Formula & System & Functional & Remark & Change from the bulk in the spacing between cation layers 1 and 2 (counted from the surface, mean of both faces) [%] & Change from the bulk in the spacing between cation layers 2 and 3 (counted from the surface, mean of both faces) [%] & Change from the bulk in the spacing between cation layers 3 and 4 (counted from the surface, mean of both faces) [%] \\
\hline
slab model of the monoclinic ZrO2 (010) surface (P21/c, free-standing, 6 cation layers) & with 1 × (3 O replaced by 2 N) on each face per 27 Å² cell & r²SCAN+rVV10 & not checked against measurements & -5.9 & 0.3 & 0.0 \\